crystal & space group & case & theory & DOS within ~0.2 eV of E_F [states/eV per atom] & E_strained − E_unstrained [meV per atom] & uniaxial stress (tension positive) [GPa] \\
\hline
Pt-Al compound Pt2Al3 & P-3m1 & -1.2% uniaxial strain along [0001] & DFT (r2SCAN) & 0.168 & 2.009 & -3.445 \\